DFT results

With WC, we obtain for Y2In2AlN5 (space group No. 166) (remark: doubtful: it includes the strain energy of another functional's geometry) a formation enthalpy of -1.08 eV atom⁻¹.

With rev-vdW-DF2, we obtain for ScPt2Zn (space group No. 139) an electronic DOS in a window of about ±0.2 eV centered on the Fermi energy of 0.296 states/eV per atom and a mean Fermi speed of 7.296 10⁵ m/s.

With PET-OMat-S (machine-learned potential), we obtain for MgCu2Ga2S5 (space group No. 8) a compression modulus of 70 GPa.

With HSE, we obtain for Y2HfGa5 (space group I4mm) an electronic DOS in a window of about ±0.2 eV centered on the Fermi energy of 0.329 states/eV per atom.

Calculations on Mg3SSe2 (space group No. 71) (-1% biaxial strain in the (001) plane) with r2SCAN+rVV10 yield a ΔE vs. the undeformed cell of 2.005 meV/atom and an average in-plane normal stress (+ tensile, − compressive) of -1.647 GPa.

Calculations on Li3H3I2ClBr3 (space group No. 8) (+0.5% biaxial strain in the (001) plane) with r²SCAN yield a softest optical mode frequency at q = 0 (negative if unstable) of 29.68 cm-1, a direction-averaged optical dielectric constant of 2.797 and a directionally averaged long-wavelength refractive index of 1.673.

With rVV10, we obtain for Hf2BC (space group No. 38) an atomic volume of 12.5 Å^3/atom.

Calculations on LaLuFe2O6 (space group No. 155) with LDA yield a magnetic moment of 0.63 μB/atom.

With r²SCAN, we obtain for TiCo2Ni (space group No. 65) (remark: doubtful) an electronic DOS in a window of about ±0.4 eV centered on the Fermi energy of 0.516 states/eV per atom, a spin polarization near the Fermi level of -82.32 %, a max. Γ phonon freq. (computed cell) of 302.2 cm-1 and a largest local magnetic moment (spin contribution) of 1.349 μ_B.

Calculations on Ba2Nb2O7 (space group No. 12) with GGA-PBEsol yield an aggregate shear-wave velocity VS of 1.891 km s⁻¹ and an elastic Debye temperature θD of 234.0 K.

Calculations on LaAl2Si2 (space group No. 164) with GGA-PBEsol yield a resistivity ρ at 300 K of 18.8 μΩ cm.

Calculations on YZrTi2P2 (space group No. 107) with HSE yield an electronic DOS in a window of about ±0.2 eV centered on the Fermi energy of 0.505 states/eV per atom.

Calculations on NaInSnO4 (space group No. 82) (on the lattice of NaInGeO4) with GGA-PBEsol yield a calculated bandgap energy of 1.91 eV.

Calculations on SrCuBiTe3 (space group No. 11) with optB88-vdW (remark: doubtful) yield a reciprocal of the direction-averaged inverse hole effective mass of 0.712 mₑ.

With AM05, we obtain for AuNi3 (space group No. 221) a magnetic moment of 0.40 μB/atom. In the lab, Ni0.75Au0.25 (alloy, Fm-3m) shows a saturation moment per atom of 0.32 μB (quenched solid solution, from saturation magnetisation extrapolated to 0 K).

With AM05, we obtain for SrScRu2Ge2 (space group No. 99) an electronic DOS in a window of about ±0.2 eV centered on the Fermi energy of 0.596 states/eV per atom.